We ran r2SCAN on HfMnHg2 (No. 129) and found that its modulus of rigidity is 23 GPa and its tensile modulus is 64 GPa.